hydroxylated monoclinic (-111) HfO2 with surface densities of 2.3 × 10¹⁴ cm⁻² terminal OH, 2.3 × 10¹⁴ cm⁻² bridging OH and 2.3 × 10¹⁴ cm⁻² H2O, O atom (in C5H7O2; bonded to C, and to Hf of the surface) of reacted acetylacetone (enol) (split into C5H7O2 (on Hf) and H (on O)), adsorbed at an areal density of 0.76/nm² by r²SCAN ΔSCF on r²SCAN+rVV10 geometries (remark: its lab check passed, but had no case like this; other products may be lower) => core-level O 1s binding energy (from the vacuum level of the adsorbate-free surface, calibrated to one measured line) 536.39 eV, core-level O 1s binding-energy shift (relative to the substrate's own line) 1.65 eV, initial-state part of the O 1s shift (relative to the substrate's own line) 0.92 eV, final-state (screening) part of the O 1s shift (relative to the substrate's own line) 0.73 eV
pristine MgO(100), surface O atom (bonded to 3 Mg, and to Al of the adsorbate; 0.3 Å above the adsorbate-free surface's top heavy atom) beside the adsorbed product of the step AlMe3 → AlMe2* + Me*, adsorbed at an areal density of 0.71/nm² by HSE06 ΔSCF on r²SCAN+rVV10 geometries (remark: its lab check passed, but had no case like this; the product may have lower forms) => core-level O 1s binding energy (from the vacuum level of the adsorbate-free surface, calibrated to one measured line) 534.13 eV, core-level O 1s binding-energy shift (relative to the substrate's own line) 0.44 eV